{"formula": "Cu1 Ni1 S4", "sg": "C2/c", "xc": "r2SCAN+rVV10", "lattice constant a [Å]": 12.18, "lattice constant b [Å]": 6.978, "lattice constant c [Å]": 5.403, "density [g/cm³]": 4.007, "mean distance to the nearest neighbour [Å]": 2.112, "β of the conventional cell [°]": 115.3}
{"formula": "Ge1 Sn1", "sg": "P-1", "case": "Sb_Sn defect (site 2 of 3), substituted fraction x = 1/12", "xc": "DFT-r2SCAN", "lattice constant a [Å]": 4.360, "lattice constant b [Å]": 7.556, "lattice constant c [Å]": 11.41, "mean distance from the doped site to its 4 nearest neighbours [Å]": 2.802, "change in volume per atom [%]": 1.193}